First-principles data

* cubic BaSrHfTiO6 (F-43m): revPBE computed energy band gap 2.49 eV
* CaFe2PAs (I4mm): r2SCAN computed energy band gap 0.00 eV
* tetragonal intermetallic TiCu (P4/mmm): PBEsol computed energy band gap 0.00 eV
* monoclinic ordered Sn0.5Ge0.5Te(010) slab (Cm), slab thickness = 12.9 Å: HSE06@PBE computed energy band gap 1.00 eV
* Fe3C, (100) film, about 8 Å thick, with Os for the outermost Fe: r2SCAN computed energy band gap 0.00 eV
* orthorhombic tridymite (SiO2) (C222_1): PBE computed energy band gap 5.46 eV [experiment: SiO2 (quartz, P3121): band gap = 9.0 eV (approximate)]
* monoclinic Al2GeSiO7 (Cm): r2SCAN computed energy band gap 4.55 eV
* tetragonal SnIrO4 (tin iridium oxide) (I4_1md), (110)-oriented surface, slab thickness = 6.9 Å: PBE computed energy band gap 0.00 eV